Calculated properties

formula & symmetry & method & atomic volume [A^3/atom] \\
\hline
VRu₃ & Pmm2 & DFT-PBEsol & 13.2 \\